Computed values

Task: estimate the PBEsol on HSE06 geometries result for a substitutional copper impurity in diamond cubic Si (charge 0, spin 1/2, about Cs symmetry, nucleus: Si with 4 Si at 2.35 to 2.36 Å, 3.86 Å from the atom with the most spin, mean of 2 alike) (remark: not the lowest state that a search found; not HSE06's ground state; a mean over unlike nuclei or directions; may be spin-contaminated; sensitive to the k-mesh).
Answer: net spin on the atom (in its Voronoi cell) 0.026 electrons